Calculated properties

InGaZnO4 (amorphous, low density, 5.53 g/cm³), O atom (bonded to 1 In and 2 Ga; 2.67 Å from the defect) at an O vacancy holding two H (charge 0; as two H on metals; the missing O was bonded to 2 In, 1 Ga and 1 Zn; nearest metals Ga at 1.7 Å, Zn at 2.1 Å, In at 2.5 Å, In at 2.8 Å and Ga at 2.9 Å); DFT-r2SCAN (remark: such values missed their lab check; a learned potential made the glass); oxygen-17 quadrupolar coupling C_Q: 5.62 MHz; asymmetry parameter η of the electric field gradient tensor: 0.50